At the revTPSS level, Ru4AsP (P4mm) shows an electronic DOS in a window of about ±0.4 eV centered on the Fermi energy of 1.016 states/eV per atom.
According to PBE, substitutional tellurium on the phosphorus site (Te_P) in zinc-blende AlP (F-43m) (1/16 substitution) (remark: doubtful) has a M_tot per cell of 0.110 μ_B and a highest spin moment of any atom of 0.002 μ_B.
According to LDA, an ultrathin sheet of InGaO2 (R3m) (layer number N = 1) (remark: doubtful) has a CBM depth below vacuum of 5.81 eV.
According to PBE, GaInSb2 (P3m1) has a formation energy of -0.11 eV atom⁻¹.
At the RPBE level, Au(100) (I4/mmm) (8.5 Å thick film) shows an electronic DOS in a window of about ±0.2 eV centered on the Fermi energy of 0.294 states/eV per atom.
According to PBEsol, ZnGeHf2O6 (R3) has a directional harmonic mean hole mass ⟨1/m_h*⟩⁻¹ of 1.910 m_e and a Γ-point frequency of the computational cell's topmost phonon branch of 765.9 cm^-1.
At the r²SCAN level, a (010) film of Th2SiGe (about 12 Å thick (on the ordered crystal's own axes), with Zr for the outermost Th) shows an electronic DOS in a window of about ±0.2 eV centered on the Fermi energy of 0.920 states/eV per atom.
According to LDA, GaAl2As3 (Imm2) (remark: doubtful: it includes the strain energy of another functional's geometry) has a formation energy of -0.43 eV atom⁻¹.